First-principles data

Task: estimate the PET-OMAD-S (machine-learned potential) result for Cu2CaSiTe4 (space group I-42m).
Answer: Voigt–Reuss–Hill shear modulus 6.69 GPa, Young's modulus E in the Hill approximation 19.12 GPa, elastic constant C11 65.50 GPa, elastic constant C12 54.18 GPa, elastic constant C13 38.89 GPa and elastic constant C33 42.41 GPa